| compound | symmetry | method | result |
|---|---|---|---|
| Sr3RuO6 | P21/c, #14 | r²SCAN | log moment slope with log volume 0.15; hydrostatic bulk modulus 115 GPa |
| Ba2Pt2Au | C2/c, #15 | r²SCAN | nearest neighbours (Pt–Pt) 2.75 Å; nearest neighbours (Pt–Au) 2.81 Å; nearest neighbours (Ba–Pt) 3.14 Å |
| KLiMnI4 | I-4, #82 | r²SCAN+U+rVV10 | Curie Weiss temperature -6.0 K |
| Y2RuF2 | I4/mmm, #139 | r²SCAN | absorption of a small sphere in water (400 to 700 nm) 19 μm²/μm³; absorption of a small sphere in water (700 to 1350 nm) 3.6 μm²/μm³ |
| Sc5Bi4Te | I4/m, #87 | r²SCAN+rVV10 | states at the Fermi level 0.29 per eV per atom |
| C26H32CaN2O14P2 | P-1, #2 | r²SCAN+rVV10 | electron mass (at 3° from a) 0.89 m_e; electron mass (at 5° from the normal to the ac plane) 3.9 m_e |
| HfCu8In3 | R3m, #160 | r²SCAN | colour CIELAB (L*) 85; colour CIELAB (a*) 1; colour CIELAB (b*) 5; colour CIELAB (C*) 5 |
| MnPaPu2O8 | Cmm2, #35 | r²SCAN+U | magnetisation 0.80 T |
| LaNiCu2Al4 | R-3m | r²SCAN | mean Bader charge (La) 1.28 e; mean Bader charge (Ni) -2.13 e; mean Bader charge (Cu) -1.69 e; mean Bader charge (Al) 1.06 e |
| Sc2InSn | P4/mmm, #123 | r²SCAN | formation energy -0.58 eV per atom |
| CuHfF6 | Fm-3m, #225 | r²SCAN shifted to the HSE06 gap | onset of direct absorption at 10 per μm 4.63 eV; direct absorption at 589 nm 0.00 per μm; efficiency of an ideal solar cell 0.5 μm thick by direct absorption 0.0 % |
| La2Rh2Ir3B4 | Fmmm, #69 | r²SCAN | resistivity times mean free path along worst axis 55.2 ×10⁻¹⁶ Ω m² |
| Yb2Pd2In | P4/mbm, #127 | r²SCAN | states at the Fermi level 0.82 per eV per atom |
| SrRh2InSn | P4/nmm, #129 | r²SCAN | formation energy -0.64 eV per atom |
| Ca6Cu2Au | Immm, #71 | r²SCAN | theoretical band gap with spin-orbit coupling 0.00 eV |
| Ba4SrAu2O8 | I4/mmm | r²SCAN | bulk modulus 89 GPa |